Computed values

compound	symmetry	theory	result
infinite-layer LaNiO2	-	r²SCAN	net magnetic moment μ 0.00 μB per atom
Mg2CrBi	P4mm, No. 99	r2SCAN+rVV10	volume per atom 21.6 Å3/atom
B19 VPt	Pmma, No. 51	r²SCAN	calculated band gap Eg 0.00 eV
CuAlSn2	P21, No. 4	r²SCAN	volume per atom 24.1 Å3/atom